First-principles data

When Au2Bi on top of 4H-SiC(0001) is calculated with r²SCAN with HSE06 band edges (remark: this method failed its lab check), the ΦBn is 1.44 eV and the ΦBp is 1.70 eV.
We ran r²SCAN+rVV10 with HSE06 band edges on Cu3TaS4(110) with a MnAs(10-10) overlayer (remark: this method failed a lab check: a barrier's change between two metals on one substrate) and found that its ΦBn is 1.79 eV and its ΦBp is 1.06 eV.
We ran r²SCAN+rVV10 on Cm AlGa3N4(010) [wurtzite (11-20)] on Cm ScAl3N4(010) [wurtzite (11-20)] and found that its W_sep is 4.45 J/m², its shortest distance across the interface is 1.87 Å and its interfacial dipole is 1.19 eV.
We ran r²SCAN+rVV10 on the zinc-blende BN(110)/HfSiO4(110) interface and found that its W_sep is 1.21 J/m², its shortest distance across the interface is 1.52 Å and its interfacial dipole is 1.47 eV.
When the Ta2C(10-10)/B4C(010) interface is calculated with r²SCAN+rVV10 (remark: this method failed a lab check: work of separation), the W_sep is 4.89 J/m².
When the Zr5Si3(10-10)/BaMoO3(110) interface is calculated with r²SCAN+rVV10, the W_sep is 2.90 J/m², the shortest distance across the interface is 2.12 Å and the V_CPD is 0.99 eV.
When La in place of W at the interface of WSi2(110) on Si(001) (1.12×10¹⁴ per cm²) is calculated with HSE06 (remark: another sort of site lies lower; an idealized interface; the same calculation in r2SCAN failed its lab check), the segregation energy from bulk WSi2 is -5.76 eV and the ΔφBn, doped minus clean interface is -0.22 eV.
When Ru3Fe on amorphous Al2O3 is calculated with r²SCAN (remark: a learned potential made the glass; this method failed a lab check: effective work function on HfO₂), the effective work function is 4.458 eV.